DFT results

Cd2PI [I-42d] by r²SCAN+rVV10 -> D_calc 5.03 g/cm3, energy relative to competing phases 9 meV per atom, atomisation energy per atom 2.26 eV/atom
Ni2IrPt2 [C2/m] by r²SCAN+rVV10, from the optical spectrum -> plasma frequency of the Drude term 5.00 eV
Cd2LuNaTe4 [P-3m1] by r2SCAN -> compression modulus 34 GPa
CaCuZn2 [R-3m] by a learned potential, on a structure that the potential relaxed and DFT didn't -> equilibrium volume V0 from ML force field relaxation only (no DFT relaxation) 19.89 Å3/atom, E_f (MLIP energy and geometry, not DFT-relaxed) -0.148 eV/atom, MLIP energy above competing phases (MLIP-relaxed structure, no DFT relaxation) 68 meV per atom
HfMgLi [P4/nmm] by r2SCAN -> rms electron velocity at the Fermi level 5.06 10⁵ m/s, ħω_p,a 3.99 eV, plasma frequency along the b axis 3.99 eV, Drude plasma frequency for E ∥ c 2.58 eV
GaZnLiN2 [P-4m2] by HSE06 -> formation energy -0.3 eV/atom
PaSiTe [I4/mmm] by r²SCAN+rVV10 -> D_calc 8.88 g/cm3, energy relative to competing phases -1 meV per atom, atomisation energy per atom 5.52 eV/atom, DOS at EF 0.73 per eV per atom
potassium fluoride(1 0 0) surface [Fm-3m] by r2SCAN -> VBM depth below vacuum 6.4 eV [expt.: KF (Fm-3m): ionisation energy = 10.44 eV (photoelectric threshold)]
Ru2B [Pnnm] by HSE06 -> average volume per atom 12 Å3/atom
PbPtSe3 [Cmcm] by r²SCAN+rVV10 (remark: without scattering by electrons; metallic, and in good metals electrons carry most of the heat; the lattice part leaves out scattering by electrons, so may be too high) -> κ_lat along the a axis at 300 K from the phonon Boltzmann equation in r2SCAN 5.65 W/m·K, κL along b at 300 K (r2SCAN, phonon BTE) 1.07 W/m·K, c-axis lattice thermal conductivity at 300 K from the Boltzmann transport equation with r2SCAN 1.78 W/m·K, average LTC at 300 K excluding isotope scattering, from r2SCAN Boltzmann transport calculations 2.88 W/m·K, max. principal κL (300 K, BTE, r2SCAN) 5.65 W/m·K
W2YO6 [Pmc2_1] by r2SCAN -> magnetic moment 0.0 μ_B/atom
BeNiAs [F-43m] by r2SCAN -> modulus of rigidity (G) 24 GPa, tensile modulus 68 GPa